We ran rev-vdW-DF2 on RuOF on O-precovered Ru(0001) (7.9 O/nm²) (supercell area of 1.02 nm²) and found that its net QTAIM charge on the adsorbate is -0.35 e, its change in work function due to adsorption is 0.27 eV and its highest harmonic wavenumber of the adsorbate is 682 cm⁻¹.
We ran DD-PBE0 on r²SCAN geometries on interstitially incorporated K in amorphous ZrO2 (defect charge +1, E_F at mid-gap, mean over cells (lowest-energy site in each)) (remark: not checked against measurements; a learned potential made the glass) and found that its solution energy relative to a free potassium atom is -2.17 eV.
We ran harmonic transition-state theory on rev-vdW-DF2 on the reaction Cu(hfac)2* + H* → Cu(hfac)* + Hhfac* on Al-terminated θ-CuAl2(001) (Hhfac: hexafluoroacetylacetone (enol), hfac: hexafluoroacetylacetonate) (remark: this method missed its lab check on barriers) and found that its log10 of the forward rate coefficient in s⁻¹ per surface site at 200 °C, for unit coverages of the reactants is 0.0, its log10 of the forward rate coefficient in s⁻¹ per surface site at 300 °C, for unit coverages of the reactants is 2.2, its log10 of the forward rate coefficient in s⁻¹ per surface site at 400 °C, for unit coverages of the reactants is 3.8 and its log10 of the backward rate constant in site⁻¹ s⁻¹ at 300 °C and unit coverages is -1.4.
We ran rev-vdW-DF2 on Rh(EtCp)(CO)2 adsorbed on Rh(111) (remark: this method missed its lab check) and found that its adsorbate binding energy (negative = attractive) is -3.37 eV and its ΔE_form (ref. Rh(s), CH4(g), H2O(g), H2(g)) is 7.86 eV.
We ran harmonic transition-state theory on r²SCAN+rVV10//rev-vdW-DF2 on the reaction cyclo[CH2CH2CH2CH2CH]* → cyclo[CH2CH2CH2CHCH]* + H* on Si-terminated ZrSi2(021) (axes c < a < b) (remark: the same calculation in rev-vdW-DF2 missed its lab check on barriers) and found that its log10 of the forward rate constant in s⁻¹ at 200 °C is -2.0, its log10 of the forward rate constant in s⁻¹ at 300 °C is 0.5, its log10 of the forward rate constant in s⁻¹ at 400 °C is 2.3 and its log10 of the backward rate constant in site⁻¹ s⁻¹ at 300 °C and unit coverages is 0.4.
We ran vdW-DF2 on 3-hexyne adsorbed on W(110), with half a layer of O in threefold hollows (2×1) (coverage 0.88 per nm², intact) (remark: a bond of the surface opens) and found that its shortest bond length between an C atom of the adsorbate and an W atom of the surface is 2.25 Å.
We ran r²SCAN on P on O's site in α-quartz SiO2 (space group P3221) (net spin 0 μB at charge +5 and 1 μB at charge +4) (remark: it has rearranged away from the named sites; an unsure charge correction; one vibration describes it poorly; such values missed their lab check) and found that its S (q = +5, from the q = +4 geometry) is 38, its effective vibrational energy ħΩ of the charge +5 state along the +5/+4 configuration coordinate is 36 meV, its S (q = +4, from the q = +5 geometry) is 110, its effective vibrational energy ħΩ of the charge +4 state along the +5/+4 configuration coordinate is 23 meV and its free-to-bound emission linewidth at 0 K (electron capture in charge state +5) is 0.67 eV.
We ran rev-vdW-DF2 on CH2CHCH* → CHCHCH* + H* on Hf/N-terminated HfN(100) (remark: this method missed its lab check; the program warned about an electronic state) and found that its forward barrier E_a,fwd, referenced to the adsorbed reactant is 0.98 eV.